rhombohedral BiSbSe3 (space group R3m), at 3 GPa | DFT-LDA | volume: 25.1 Å³/atom
rhombohedral HfSnPtSe6 (space group R3), biaxial ε∥ = +1.2%, (0001) plane | r2SCAN+rVV10 | energy relative to the unstrained cell: 2.645 meV/atom | mean in-plane stress, positive in tension: 1.402 GPa
hexagonal RbTlS2 (space group P-6m2) | PBEsol+D3(BJ) | formation energy: -0.69 eV/atom
PdNi2Sn (space group P4/mmm) | HSE06 hybrid DFT (remark: without LO-TO splitting) | highest zone-center phonon: 243 cm-1
triclinic Hg2InAlF4 (space group P1) | HSE06 hybrid DFT | theoretical smallest direct gap: 0.941 eV
Ru2Cu2Zn3Cd (space group Fmmm), +1% biaxial strain in the (001) plane | SevenNet-0 (machine-learned potential) (remark: without LO-TO splitting) | highest zone-center phonon: 232 cm-1
Y2NBi (space group P4/nmm), -1% biaxial strain in the (110) plane | HSE06 hybrid DFT | volume: 22.8 Å³/atom
orthorhombic Al5PAs2Sb2 (space group Imm2) | HSE06 hybrid DFT | theoretical smallest direct gap: 1.604 eV